formula  space group  system  theory  summed spin population Σρ(Ga) [electrons]  summed spin population Σρ(Li) [electrons]  summed spin population Σρ(O) [electrons]  summed spin population Σρ(Ti) [electrons]
beta-gallia  C2/m  Li–Ti defect pair (Li_{Ga}–Ti_{Ga}), q = 0, S = 1/2, 4-fold and 6-fold coordinated Ga sites with mean O–Ga distances of 1.84 and 2.00 Å, approximate C1 symmetry  r2SCAN on HSE06 geometries  -0.02  0.00  1.03  0.00